Simulation summary

Q: What does MS2 give for Y2PtPd (space group Fm-3m)?
A: The density of states within about 0.2 eV of the Fermi level is 0.558 states/eV per atom and the mean Fermi velocity is 6.761 10⁵ m/s.